## Ta3Au (Cmmm)
r2SCAN meta-GGA results
intrinsic resistivity at 300 K: 21.9 μΩ-cm

## NPdZr2 (R3m, rhombohedral)
r2SCAN meta-GGA results
intrinsic resistivity at 300 K: 67.8 μΩ-cm

## BaZn2PtAu (I4mm)
r2SCAN meta-GGA results
intrinsic resistivity at 300 K: 21.6 μΩ-cm

## Al8CuTi2 (P4/mmm, tetragonal)
r2SCAN meta-GGA results
intrinsic resistivity at 300 K: 28.6 μΩ-cm